First-principles data

formula, case, method, remark, stable charge from the valence band maximum to the conduction band minimum of Si0.75Ge0.25 [e]
normal Si–Si bond plus 2 extra F atoms near the interface of SiO2 with Si0.75Ge0.25(001) pseudomorphically strained to Si, "d_int = 1.6 Å (in Si0.75Ge0.25, from interface #1)", r²SCAN, one site in one model; shallow levels aren't counted; its depth differs with its charge, 0.00